a-InGaZnO₄ at a low density of 4.75 g/cm³, In atom (bonded to 5 O at 2.07 to 2.45 Å), non-defective cell, melt-quench realization 6 by LAK on r2SCAN geometries (remark: such values missed their lab check, which had only other elements; a learned potential made the glass) -> ¹¹⁵In quadrupolar coupling constant C_Q 330 MHz
CrB-type ScSi (space group Cmcm), averaged over orientations, single crystal with fully diffuse surfaces by RPBE + a Boltzmann size-effect model (remark: not checked against measurements; its bulk resistivity comes from a calculation that missed its lab check) -> resistivity of a 5 nm wide square wire at 295 K 90.9 μΩ·cm, resistivity of a 10 nm wide square wire at 295 K 60.2 μΩ·cm, resistivity of a 20 nm wide square wire at 295 K 44.9 μΩ·cm, resistivity of a 50 nm wide square wire at 295 K 36.3 μΩ·cm
free-standing (100) slab of antipolar orthorhombic (Pbca) Hf₀.₅Zr₀.₅O₂ with 6 cation layers, cations ordered in alternating Hf and Zr planes, 4 H₂O added to each face of the 27 Å² surface cell, Miller indices for a 10.0 × 5.2 × 5.1 Å cell by r2SCAN+rVV10 (remark: not checked against measurements) -> E_form from bulk monoclinic P21/c and free molecular H₂O at 0 K -253.7 meV per cation, energy of the parent bulk crystal relative to the bulk monoclinic (P21/c) phase 21.6 meV per cation
Au_4 cluster adsorbed on the α-cristobalite SiO₂(101) surface at a coverage of 4.9 single silanols/nm², lowest-energy structure found, unreacted with the surface by rev-vdW-DF2 (remark: the same calculation in r2SCAN+rVV10 missed its lab check; may include a change of the surface itself) -> cluster binding energy per atom vs. separated adatoms on the surface (positive = bound) 1.57 eV, adatom detachment energy (one atom, final state an isolated adatom) 2.54 eV, ΔE per atom relative to bulk metal 1.43 eV, Eb/n relative to isolated gas-phase atoms (positive = bound) 1.94 eV, ΔE of fission into supported clusters of size 2 and 2 0.78 eV
Y-doped wurtzite Al₀.₇₅Sc₀.₂₅N with Y on 12.5% of cation sites, cell and ions relaxed to zero stress, single Al₃₀Sc₁₂Y₆N₄₈ SQS cell by HSE (remark: the same calculation in r2SCAN+rVV10 missed its lab check) -> ε∞,⊥ 4.86, εzz^∞ (z ∥ c) 5.08
gaseous tris(dimethylamido)(isopropyl)tin (Sn(iPr)(NMe2)3), Sn atom (bonded to 3 N and C), gas phase, single molecule by r2SCAN ΔSCF on r2SCAN+rVV10 geometries -> core-level Sn 3d5/2 binding-energy shift (relative to Sn bonded to 4 C in gaseous SnMe4) -0.02 eV, initial-state part of the Sn 3d5/2 shift (relative to Sn bonded to 4 C in gaseous SnMe4) 0.26 eV, final-state (screening) part of the Sn 3d5/2 shift (relative to Sn bonded to 4 C in gaseous SnMe4) -0.28 eV
AlN(0001) with 0.75 ML NH₂ + 0.25 ML NH₃ on the surface Al atoms, reaction N-H* + MoO2Cl2 → N-MoO2Cl* + HCl, lateral cell area: 1.00 nm² by ωB97M-V//r2SCAN+rVV10 (remark: r2SCAN+rVV10 missed its lab check on barriers; a higher saddle may lie on the way; a lower path may exist; other bonds change too; the polar slab has an unscreened field; the saddle may be that of another motion) -> apparent activation energy relative to the separated reactants -0.04 eV
Si₃N₄ (amorphous, 4.3 NH₂ + 4.3 NH per nm²), surface N atom (bonded to 2 H and Si, and to Cl of the adsorbate; 0.9 Å below the adsorbate-free surface's top heavy atom) beside intact adsorbed Cl2, surface coverage 0.86 nm⁻² by HSE06 ΔSCF on r2SCAN+rVV10 geometries (remark: its lab check passed, but had no case like this; one small patch, and a learned potential made the glass; the surface is metastable, as it has a lower form) -> BE(N 1s) relative to E_vac of the surface prior to adsorption (single-line experimental calibration) 403.27 eV, EB(N 1s) − EB(substrate N 1s) 2.20 eV